First-principles data

Q: What does PBEsol+SOC give for V2MoPd (P4/mmm)?
A: The DOS near EF (about ±0.2 eV) is 1.177 states/eV per atom and the avg. Fermi velocity vF is 2.742 10⁵ m/s.

Task: estimate the r²SCAN result for Pd₅Au₂Cu (I4/mmm) (remark: doubtful).
Answer: DOS near EF (about ±0.2 eV) 0.783 states/eV per atom